| compound | space group | theory | result |
|---|---|---|---|
| Rb2NaCmF6 | I4/m | r²SCAN | net moment 7 μB per formula unit; magnetisation 0.45 T |
| Zr2Zn16Ga | R3m | r²SCAN | electrons per atom (filled shells, Zr 4d) 3.8; band centre from the Fermi level (filled shells, Zr 4d) -2.15 eV; electrons per atom (filled shells, Zn 3d) 10; band centre from the Fermi level (filled shells, Zn 3d) -8.18 eV; electrons per atom (filled shells, Ga 4s) 1.6; band centre from the Fermi level (filled shells, Ga 4s) -7.13 eV |